First-principles data

formula, symmetry, method, remark, G0W0 quasiparticle lifetime of holes 2 eV below the Fermi level [fs], hot-hole inelastic mean free path λ_h at 2 eV from one-shot GW [nm]
yttrium hafnium nitride (Y3HfN4), "Cmmm, #65", G0W0 from r2SCAN, a lower bound, 32.9, 12.9